the reaction ScCp3* → ScCp2* + (Cp)* on Al/Sc-terminated Al3Sc(111) precovered with 3.4 C2H5 per nm², 2.03 nm² cell | r²SCAN+rVV10//rev-vdW-DF2 (remark: the same calculation in rev-vdW-DF2 missed its lab check on clean surfaces' barriers; the layer rearranges into a higher form than its reference, and a lower one may exist; any barrier to entering the layer is left out; only an estimate, as no saddle converged) | ETS relative to the gas-phase reactant -0.76 eV
low quartz (SiO2), Mg–S complex (MgSi–SO), charge -1, spin 1/2, about C1 symmetry, nucleus: O with 2 Si at 1.61 to 1.62 Å, 3.17 Å from the atom with the most spin | r²SCAN on HSE06 geometries (remark: in a test radical the isotropic part was over 25% off the all-electron value) | ¹⁷O Fermi contact term -12.9 MHz | A_dip(¹⁷O) (A∥ = A_iso + 2A_dip) -2.99 MHz
SiH2Cl2* → SiHCl2* + H* on the Si-terminated CoSi2(111) surface with 3.4 acac/nm² preadsorbed, 1.49 nm² cell, acac: acetylacetonate | harmonic transition-state theory on optB88-vdW//rev-vdW-DF2 (remark: the same calculation in rev-vdW-DF2 missed its lab check on clean surfaces' barriers; the layer has a lower arrangement that the search missed; the surface itself rearranges; counts from the reactant's rearranged layer; the top may be too high, as its layer is in a higher form than the reactant's) | log10 of the reactive sticking probability at 300 °C, assuming no blocking by the layer -5.5
initially bare cubic TaN(100), then modified (N replaced by 3 F: 2.6 per nm²), recoil ejection of F from the surface, kick along the outward normal to the F atom, which has 1 F-Ta bond to the surface and is outermost, 0.77 nm² cell at 0 K | r²SCAN molecular dynamics (remark: not checked against measurements; the fragment may still share charge with the slab where its flight was stopped; r2SCAN probably overstates the slab's magnetism) | estimated final outward KE of ejected F following a recoil of 6.487 eV 0.20 eV
the second intermediate in the aqueous cleavage of the Si-N bond of SiF3-NHSiH3 (a cluster model of silicon nitride) by acid hydrolysis with H3O⁺, 1 further explicit water, etchant at 1 mol/L, associative path; at this point: adduct | B3LYP-D4/C-PCM | r(Si–N_leaving) 1.945 Å | silicon–oxygen distance in the new bond 1.675 Å | angle of the new bond relative to the bond to the leaving group 88 degrees
an N dangling bond (backed by three Ga) with added F near the interface of SiO2 on the polar faces of GaN, 1.1 Å into the GaN from interface 2, the N face, (000-1), of GaN against SiO2 | TASK (remark: one site in one model; one charge is only metastable; a lower structure may be missing; a nearby site is lower; a lower state of another sort isn't counted; the carrier is trapped on other atoms nearby; the same calculation in HSE06 missed its lab check) | thermodynamic charge-state transition energy (+1/0) from the valence band top of GaN -0.22 eV
(111) surface of silicon with every outermost atom terminated by a single hydrogen atom, etch step (*Si)GeH2(OH) + HF(g) + H2O(g) → *SiH + GeH2F(OH)(g) + H2O(g) (HF breaking the last Ge-Si back bond, with H2O as the proton's relay), 1.15 nm² cell | r²SCAN+rVV10 (remark: its k-points omit Γ, so the gap may be too wide; the reference surface relaxed to a lower form) | E_HOMO (slab, before reaction, vs. vacuum) -5.31 eV | slab LUMO energy vs. vacuum before the reaction step -3.88 eV | top of the slab's occupied states relative to vacuum at the end of the step, with any evolved gas removed -5.05 eV | E_LUMO − E_vac of the slab (after the step, any gaseous product desorbed) -3.62 eV
antipolar o-HfO2 (011) film (Pbca, freestanding, 8 cation layers thick), indexed on a 10.0 × 5.2 × 5.0 Å cell, with 6 H2O taken up on each face per 72 Å² cell | PBEsol on r²SCAN+rVV10 geometries (remark: not checked against measurements) | energy with respect to the bulk monoclinic (P21/c) phase and isolated H2O at 0 K -22.2 meV per cation | E_rel of the parent crystal (reference: bulk monoclinic P21/c) 42.3 meV per cation
amorphous In-Ga-Zn oxide (In:Ga:Zn = 3:2:1), O atom (bonded to 2 In and 1 Ga; 2.73 Å from the defect) at an O vacancy (charge +2; the missing O was bonded to 4 In; nearest metals In at 2.3 Å, In at 2.4 Å, In at 2.6 Å, In at 2.7 Å and Ga at 3.3 Å) | LAK on r²SCAN geometries (remark: such values missed their lab check; a learned potential made the glass; the structure isn't a minimum in HSE06) | NQCC C_Q for ¹⁷O 4.70 MHz
substitutional Cu on an Ga site near the amorphous SiO2/amorphous InGaZnO4 interface, 2.8 Å into the amorphous InGaZnO4 from interface 1 | DFT-r2SCAN (remark: one site in one model; one charge is only metastable; the glass itself may hold the carrier; includes a wider rearrangement of the stack) | (-1/-2) charge transition level above the VBM of amorphous InGaZnO4 1.98 eV
zinc-blende phase of AlN in which hafnium substitutes for 2.08% of the cations and carbon for 2.08% of the anions, stress-free, one quasi-random Al47HfCN47 cell | r²SCAN+rVV10 (remark: not checked against measurements) | ΔE relative to wurtzite 55.4 meV per formula unit
Si2CN4 (space group Aea2), interstitial Ti | DFT-HSE06 (remark: a lower state may be missing; this method missed its lab check on levels) | zero-phonon line energy E_ZPL for capture of an electron by the defect with charge +1 2.93 eV | Franck-Condon shift dFC for capture of an electron by a center of charge +1 1.72 eV | ⟨ħω⟩ (e⁻ capture, initial q = +1) 54 meV | lower-bound Huang-Rhys factor for capture of an electron by the defect with charge +1 31.7 | classical energy barrier to non-radiative electron capture by the defect in charge state +1 0.21 eV | PL peak position for radiative electron capture by the +1 charge state 1.21 eV
a-InGaZnO (In:Ga:Zn = 1:4:1), O atom (of a hydroxyl; neighbours Ga at 1.93 Å (which has 4 O), In at 2.21 Å (5 O); H at 0.974 Å; 0.97 Å from the defect) at interstitial H (charge +1; as a hydroxyl; nearest metals Ga at 2.4 Å, Ga at 2.6 Å, In at 2.6 Å, Zn at 2.8 Å and In at 3.3 Å) | DFT-r2SCAN (remark: not checked against measurements; a learned potential made the glass; includes a lasting rearrangement of the glass; without the cell's charged background, about 0.2 eV higher per unit of positive charge; with the core hole its sign may differ) | initial-state O 1s core-level binding energy shift relative to the O average in the defect-free film 1.07 eV | O 1s binding energy shift without final-state effects, relative to the same atom in the absence of the defect 1.37 eV
TiSi2 (space group Cmcm, #63), substitutional Y impurity at the Ti site (YTi) | DFT-r2SCAN (remark: not checked against measurements) | Y impurity formation energy, referenced to bulk Y and bulk Ti 1.26 eV
the gas-phase abstraction Sc(MeCp)3 + OH → Sc(cyclo[C(CH2)CHCHCHCH])(MeCp)2 + H2O | PW6B95-D3(BJ)//ωB97X-D3(BJ) (remark: the same calculation in ωB97M-V missed its lab check on transition metals' reaction enthalpies) | enthalpy change of the reaction at 298 K -140.3 kJ mol⁻¹
HfOsP (space group P-62m, #189) | RPBE (remark: not checked against measurements; the phonons aren't converged; the lattice has imaginary phonons at 295 K in one or more functionals) | ρ₀λ product along a (constant mean free path approximation) 33.6 ×10⁻¹⁶ Ω m² | c-axis ρ₀λ figure of merit in the constant-mean-free-path approximation 7.81 ×10⁻¹⁶ Ω m² | directionally averaged resistivity–mean free path product, constant-λ approximation 16.0 ×10⁻¹⁶ Ω m²